compound, symmetry, method, EFG Vzz (Ni) [×10²¹ V/m²], asymmetry parameter of the electric field gradient at Ni, magnitude of the Ni quadrupole coupling constant [MHz], highest pure quadrupole resonance frequency of nickel [MHz]
Sc5NiIr4, P4/mmm, r2SCAN meta-GGA, 0.41, 0.00, 1.62, 0.811